compound  symmetry  method  remark  result
CsCo<sub>3</sub>O<sub>6</sub> (cesium cobalt oxide)  Cmcm  r2SCAN meta-GGA  -  largest atomic magnetic moment 0.89 μB; magnetisation μ<sub>0M</sub> 0.00 T; lowest energy among non-FM spin configurations, referenced to FM -31 meV per magnetic atom
copper(III) fluoride (CuF<sub>3</sub>)  R-3c  r2SCAN meta-GGA  -  largest atomic magnetic moment 1.13 μB; magnetisation μ<sub>0M</sub> 0.00 T; lowest energy among non-FM spin configurations, referenced to FM -156 meV per magnetic atom
Ag<sub>8</sub>HfNb<sub>7</sub>O<sub>24</sub> (silver hafnium niobium oxide)  R3  r2SCAN meta-GGA  the magnetic order is undecided  largest atomic magnetic moment 0.10 μB; magnetisation μ<sub>0M</sub> 0.02 T; absolute spin polarisation at the Fermi level 67 %; lowest energy among non-FM spin configurations, referenced to FM 3 meV per magnetic atom
intermetallic MnFe<sub>4</sub>Hg  Cmcm  r2SCAN meta-GGA  -  largest atomic magnetic moment 3.83 μB; magnetisation μ<sub>0M</sub> 1.43 T; absolute spin polarisation at the Fermi level 47 %; lowest energy among non-FM spin configurations, referenced to FM -40 meV per magnetic atom